[r²SCAN] Ba4AgAuO in Cmcm: ε_2^inter(3 eV) = 4.8, ε_2^inter(5 eV) = 4.2
[r²SCAN] Zr3Co2Ge4 in C2/m: occupation n_4d per Zr atom = 3.2, centroid of the occupied Zr 4d PDOS (E_F = 0) = -2.72 eV, occupation n_3d per Co atom = 7.9, centroid of the occupied Co 3d PDOS (E_F = 0) = -2.32 eV, occupation n_4s per Ge atom = 1.3, centroid of the occupied Ge 4s PDOS (E_F = 0) = -9.70 eV
[r²SCAN] La2PtGa3 in Fmmm: real relative permittivity (n² − k²) at 633 nm = -0.68, dielectric loss factor ε″ at 633 nm wavelength = 11
[r²SCAN+rVV10] KPbRhBr6 in P-31c: principal component of the electric field gradient at the potassium site = -0.072 ×10²¹ V/m², η_Q(K) = 0.00, magnitude of e²qQ/h at the K site = 0.105 MHz, highest ν_NQR(K) = 0.052 MHz, principal component of the electric field gradient at the lead site = 12.5 ×10²¹ V/m², η_Q(Pb) = 0.00
[r²SCAN] Zr3Au2Al in P4/mmm: bare conduction-electron plasma energy E_p = 5.15 eV, lowest bare plasma energy over all polarisations = 3.47 eV, lowest plasmon energy ħω_pl = 13.49 eV, plasmonic figure of merit −ε′/ε″ at 633 nm = 0.34, total solar absorptance of an opaque surface = 38 %, T_lum (film thickness 10 nm) = 30 %
[r²SCAN] SeO2 in P41212: Bader partial charge averaged over Se sites = 2.11 e, Bader partial charge averaged over O sites = -1.05 e
[r²SCAN] Ca4Rh in I41/amd: d_NN(Ca–Rh) = 2.78 Å
[r²SCAN+U shifted to the HSE06 gap] Al2CrF9 in P-3m1: long-wavelength refractive index = 1.40, ε_inf = 1.95, index of refraction at 589 nm = 1.40, birefringence Δn at long wavelengths = 0.003, birefringence at 589 nm = 0.003, V_d = 93
[r²SCAN] Ca2Rh3IrAs4 in P-4m2: occupation n_4d per Rh atom = 8.4, centroid of the occupied Rh 4d PDOS (E_F = 0) = -3.02 eV, occupation n_5d per Ir atom = 8.0, centroid of the occupied Ir 5d PDOS (E_F = 0) = -3.26 eV, occupation n_4s per As atom = 1.6, centroid of the occupied As 4s PDOS (E_F = 0) = -12.11 eV
[r²SCAN] Hf2NiRh in P21/m: 5d-projected local density of states at the Fermi level per eV per hafnium atom = 0.73, 3d-projected local density of states at the Fermi level per eV per nickel atom = 0.29, 4d-projected local density of states at the Fermi level per eV per rhodium atom = 0.20
[r²SCAN] SmPdSb2 in P4/nmm: spectral width of the indefinite-permittivity range = 0.00 eV, absorptive part ε_2 of the interband dielectric function averaged from 800 to 2500 nm = 38
[r²SCAN] V3IrPt2 in Imma: ħω_p = 3.95 eV, Fermi-surface rms average of v_F = 3.74 ×10⁵ m/s, product of resistivity and mean free path = 12.8 ×10⁻¹⁶ Ω m², lowest free-carrier plasma energy = 3.12 eV, maximum plasma frequency = 4.49 eV, ρλ along the most favorable axis = 9.61 ×10⁻¹⁶ Ω m²
[r²SCAN + SOC] Sc3Co6Si2 in Im-3m: spin magnetization μ₀M = 0.51 T
[r²SCAN+U shifted to the HSE06 gap] BiMnO4 in P2/c: long-wavelength refractive index = 2.80, ε_inf = 7.82, index of refraction at 589 nm = 2.98, birefringence Δn at long wavelengths = 0.243, birefringence at 589 nm = 0.499, photon energy at which the direct absorption coefficient reaches 1 μm⁻¹ = 1.33 eV
[r²SCAN+U] AgCuFeO4 in C2/m: E_hull = 115 meV per atom, theoretical density = 5.91 g/cm³
[r²SCAN+U] CuMn3O8 in R-3m: d_NN(Mn–O) = 1.90 Å, d_NN(Cu–O) = 1.95 Å